Calculated properties

According to r²SCAN+rVV10, polar orthorhombic (Pca21) HfO2 with Al on 12.5% of the cation sites and compensating vacancies on 3.12% of the O sites ((001) film at 0% biaxial strain, one quasi-random Hf28Al4O62 cell, single domain, axis 1 the long one and 3 along the polarization as counted from fluorite) (remark: a more distorted form of the stress-free polar phase is lower) has a clamped-ion term e33^(0) of 0.49 C/m2, an internal-strain part of the piezoelectric stress constant e33 of -2.96 C/m2 and a clamped-ion elastic stiffness C33 of 450 GPa. At the r²SCAN+rVV10//rev-vdW-DF2 level, SiCl$_{2}$(CH$_{3}$)$_{2}$ on the (111) surface of copper (remark: the same calculation in rev-vdW-DF2 missed its lab check) shows an energy of adsorption (negative = exothermic) of -0.55 eV and a ΔE$_{f}$ [CH$_{4}$(g)/SiH$_{4}$(g)/HCl(g)/H$_{2}$(g) reference] of -2.05 eV. At the r²SCAN+rVV10 level, layered hexagonal phase of GaN with a scandium cation fraction of 25%, constrained to stay flat (epitaxial constraint: wurtzite-phase (0001), biaxial strain +3%, single quasirandom configuration, Ga$_{36}$Sc$_{12}$N$_{48}$) shows an ECN(Ga) of 3.5, an average bond length of Ga of 1.940 Å, an ECN(Sc) of 4.5, an average bond length of Sc of 2.098 Å, an ECN(N) of 3.7 and an average bond length of N of 1.974 Å. At the r²SCAN+rVV10//rev-vdW-DF2 level, SiIOC(CH$_{3}$)(CHC(CH$_{3}$)(O)) on the Si-terminated NiSi$_{2}$(111) surface (remark: the same calculation in rev-vdW-DF2 missed its lab check) shows a formation energy with respect to gaseous CH$_{4}$, H$_{2}$O, SiH$_{4}$, HI and H$_{2}$ of 2.76 eV. At the r²SCAN level, Ru substituting for Rh at the Σ3 (111)[1-10] symmetric tilt grain boundary in RhAl with the CsCl structure (substitutional at the most open Rh site, one solute per 0.61 nm²) (remark: not checked against measurements) shows an energy of the segregated solute minus that of the solute on a substitutional site in bulk RhAl of 0.28 eV. According to ωB97X-D3(BJ), gaseous ZrCpF3⁻ (doublet, anion of: (cyclopentadienyl)trifluorozirconium) has a zero-point vibrational energy of 2.420 eV. At the HSE06 on r²SCAN geometries level, an O atom (neighbours Ga at 1.89 Å (which has 4 O), Ga at 1.90 Å (4 O), Zn at 2.26 Å (5 O), In at 2.37 Å (4 O); 2.73 Å from the defect) at an O vacancy (charge +1; the missing O was bonded to 1 In and 2 Ga; nearest metals In at 2.1 Å, Ga at 2.1 Å, Ga at 2.8 Å, Ga at 3.2 Å and Ga at 3.3 Å) in amorphous indium gallium zinc oxide with an atomic ratio of In:Ga:Zn = 1:3:2 (remark: not checked against measurements; a learned potential made the glass; it may ionize in a larger cell; this form is never the stable one in HSE06) shows a one-third of the trace of the ¹⁷O hyperfine tensor of -161 MHz, an oxygen-17 principal hyperfine parameter A of smallest magnitude of -149 MHz, a ¹⁷O hyperfine coupling A$_{yy}$ (intermediate-magnitude principal value) of -149 MHz and a principal ¹⁷O HFCC (largest in magnitude) of -185 MHz. At the DD-RSH-CAM level, the point defect W$_{i}$ in rutile TiO$_{2}$ (P4$_{2}$/mnm) (remark: a lower state may be missing; spin-orbit coupling matters here, and is left out; less sure for a partly filled d or f shell; this method missed its lab check) shows an ε(+/0) − E$_{v}$ of 3.66 eV and an E$_{c}$ − ε(+/0) of 0.41 eV. At the HSE06 on r²SCAN geometries level, an In atom (bonded to 6 O; 3.65 Å from the defect) at interstitial H (charge -1; as H on metal; nearest metals In at 1.8 Å, In at 2.1 Å, Ga at 2.9 Å, In at 3.6 Å and In at 3.7 Å) in amorphous indium gallium zinc oxide with an atomic ratio of In:Ga:Zn = 10:1:1 (remark: such values missed their lab check, which had only other elements; a learned potential made the glass; usually not the lowest form at this charge; the sign means little, as η is near 1) shows a ¹¹⁵In NQCC (C_Q) of 76 MHz. According to scalar-relativistic MP2, the beryllium–titanium neutral-atom pair in isolation (for the lowest-energy unrestricted determinant found) (remark: unlike r2SCAN's) has a number of spin-up minus spin-down electrons with the atoms 0.2 Å apart of 0.00, a number of spin-up minus spin-down electrons with the atoms 0.25 Å apart of 0.00, a number of spin-up minus spin-down electrons with the atoms 1.5 Å apart of 0.00, a number of spin-up minus spin-down electrons with the atoms 1.6 Å apart of 0.00 and a number of spin-up minus spin-down electrons with the atoms 1.8 Å apart of 0.00. At the r²SCAN ΔSCF level, an In atom (neighbours O at 2.00, 2.11, 2.13, 2.22 and 2.46 Å; nearest metal Ga at 2.89 Å; 2.68 Å from the defect) at an O vacancy (charge +2; the missing O was bonded to 2 In and 1 Zn; nearest metals Zn at 2.2 Å, In at 2.3 Å, In at 2.7 Å, Zn at 3.2 Å and In at 3.3 Å) in amorphous indium gallium zinc oxide with an atomic ratio of In:Ga:Zn = 5:1:3 (remark: not checked against measurements; a learned potential made the glass; without the cell's charged background, about 0.2 eV higher per unit of positive charge) shows an In 3d chemical shift in binding energy, referenced to the average of all In sites in the defect-free film of 1.05 eV. According to rev-vdW-DF2//r²SCAN+rVV10, the reaction Hf(NMe2)4 → Hf(NMe2)4* (between the inhibitors; Hf(NMe2)4 = tetrakis(dimethylamido)hafnium) at a full inhibitor layer of 1,2,4-triazole (bound by triazole → C2H3N3*; 3.8 per nm²), less one molecule per cell, on bare Ru(0001) (1.57 nm² cell) (remark: not checked against measurements; the inhibitors move aside, over an unknown barrier; the top may be a constrained point on the way into the layer) has a TS energy relative to separated reactants of -0.54 eV and a transition-state energy relative to the adsorbed state of 0.27 eV. At the optB88-vdW//PBE0-D3(BJ) level, the gas-phase reaction Zn(C2H5)I → Zn(C2H5) + I (remark: not checked against measurements) shows a heat of reaction, ΔH, at 298 K of 308.7 kJ mol⁻¹. At the B3LYP-D4/C-PCM level, the second transition state in the aqueous cleavage of the Si-N bond of Si(NH2)F2-NH2 (a cluster model of silicon nitride) by H3PO4 (3 further explicit waters, etchant at 1 mol/L, associative path; at this point: H transfer) shows a silicon–nitrogen separation along the bond to the leaving group of 1.682 Å and an imaginary frequency (absolute value) of 296 cm⁻¹. According to HSE06 ΔSCF on r²SCAN geometries, an In atom (with a share of the trapped electrons; neighbours O at 2.18, 2.18, 2.45 and 2.53 Å; nearest metal Ga at 2.67 Å; 3.57 Å from the defect) at interstitial H (charge -1; as a hydroxyl; nearest metals Ga at 2.5 Å, Ga at 2.5 Å, Ga at 2.7 Å, Ga at 3.0 Å and Ga at 3.1 Å) in amorphous In-Ga-O with In:Ga = 1:5 (remark: not checked against measurements; a learned potential made the glass; metals trap two of the electrons, and in HSE06 such forms are almost never as stable as charge +1; includes a lasting rearrangement of the glass; without the cell's charged background, about 0.2 eV higher per unit of positive charge) has an In 3d chemical shift in binding energy, referenced to the average of all In sites in the defect-free film of -0.62 eV. According to HSE06 on r²SCAN geometries, an Al atom added to borophosphosilicate glass (3 B : 2 P : 14 Si) (E$_{F}$ = (E$_{VBM}$ + E$_{CBM}$)/2) (remark: not checked against measurements; the glass is a bond-switching model) has a thermodynamically stable charge state of 1 e. At the r²SCAN ΔSCF level, a Zn atom (neighbours O at 1.91, 1.94 and 2.00 Å; H at 1.71 Å; nearest metal Ga at 2.86 Å; 1.71 Å from the defect) at an O vacancy holding two H (charge +2; as one H on metal and a hydroxyl; the missing O was bonded to 1 Ga and 3 Zn; nearest metals Zn at 1.8 Å, Zn at 1.9 Å, Zn at 2.1 Å, Ga at 2.4 Å and In at 3.4 Å) in amorphous indium gallium zinc oxide with an atomic ratio of In:Ga:Zn = 1:2:1 (remark: not checked against measurements; a learned potential made the glass; without the cell's charged background, about 0.2 eV higher per unit of positive charge) shows a Zn 2p chemical shift in binding energy, referenced to the average of all Zn sites in the defect-free film of 0.40 eV. According to PBE0-D3(BJ), the gas-phase reaction GeF4 + NH3 → GeF3(NH2) + HF has a magnitude of the imaginary vibrational frequency at the first-order saddle point of 761 cm⁻¹, a length of the N-H bond being cleaved at the first-order saddle point of 1.281 Å, a length of the Ge-F bond being cleaved at the first-order saddle point of 2.118 Å, a F-H distance of the forming bond at the TS of 1.144 Å and a Ge-N distance of the forming bond at the TS of 1.891 Å. At the transition-state theory on r²SCAN+rVV10 level, the reaction F* + H* → HF(g) (recombinative desorption) at two bonded surface atoms (Si-F and Si-H) on otherwise H-passivated Si(110) surface (1.25 nm² simulation cell) (remark: this method missed its lab check on barriers; the products lie above the transition state) shows a log10 of k in 1/s for the activated step at a temperature of 400 °C of -9.5, a log10 of k in 1/s for the activated step at a temperature of 600 °C of -4.3, a log10 of k in 1/s for the activated step at a temperature of 800 °C of -1.0 and a log10 of k in 1/s for the activated step at a temperature of 1000 °C of 1.3. According to r²SCAN on r²SCAN+rVV10 geometries, an S atom (in C2H5S; bonded to C, and to 3 Mo of the surface) of reacted EtSH (split into C2H5S (on Mo) and H (on Mo)) on Mo(110)-(2×1) with 0.5 ML of O in threefold hollow sites (adsorbate coverage of 0.89 per nm²) (remark: other products may be lower) has a Bader charge on S in the ground state of -0.50 e, a q$_{Bader}$(S) with the core hole (hole charge included) of -0.42 e and a Bader electron gain ΔN of the adsorbate in response to core ionization (overestimates the transferred charge) of 0.77. According to HSE06//r²SCAN+rVV10, hydroxylated rutile SnO2(110), with 4.7 terminal OH and 4.7 bridging OH per nm², after replacing 2.3 OH per nm² by F (in-plane supercell area: 1.29 nm2) (remark: sensitive to the slab's thickness) has a vacuum level offset between the modified and unmodified surfaces (modified minus unmodified), referenced to the bulk-like region of the slab of 0.55 eV. At the rev-vdW-DF2 level, SiHF$_{3}$ on Si-terminated RhSi(011) (MnP prototype, axes b < a < c) shows a ΔE$_{ZPE}$,ads of 0.01 eV, a net atoms-in-molecules (AIM) charge of the adsorbate of -0.06 e, a work-function difference between the surface with and without the adsorbate, one adsorbate per 1.58 nm² of 0.16 eV and a highest unscaled harmonic adsorbate frequency ω$_{max}$ of 2228 cm⁻¹. According to HSE, the (Li$_{Ga}$–V$_{N}$) defect complex in GaN (gallium nitride) (global-minimum configuration found for each charge state) (remark: not checked against measurements) has a lowest principal value of the elastic dipole tensor for q = -1, E$_{F}$ = E$_{VBM}$ (positive = expansive) of -4.7 eV, a middle eigenvalue of the elastic dipole tensor, charge state -1, E$_{F}$ at the valence band maximum (positive for lattice expansion) of -4.7 eV and a largest principal value of the elastic dipole tensor in charge state -1 with the Fermi level at the VBM (positive for lattice expansion) of 1.1 eV. According to a collision-limit estimate on ωB97M(2)//PBE0-D3(BJ) with Lindemann falloff, the gas-phase reaction CH3CH(CH3)OH → CH3C(CH3)OH + H (remark: not checked against measurements) has a log10 of the upper limit to the rate constant in s⁻¹ at 300 °C in 100 Pa of N$_{2}$ of -18.7.